Computed values

DFT-r2SCAN gives a Ga atom (bonded to 4 O and 1 H; to 4 O without the defect; 2.07 Å from the defect) at interstitial H (charge -1; as H on metal; nearest metals Ga at 1.6 Å, Ga at 2.1 Å, Zn at 3.3 Å, In at 3.3 Å and Ga at 3.3 Å) in am-InGaZnO4 (remark: not checked against measurements; a learned potential made the glass; usually not the lowest form at this charge; without the cell's charged background, about 0.2 eV higher per unit of positive charge; with the core hole its sign may differ) a Ga 1s XPS binding energy shift (initial-state approximation) referenced to the mean of all Ga sites in the defect-free film of 0.08 eV and a defect-induced initial-state shift in the Ga 1s binding energy of the same atom of 0.07 eV.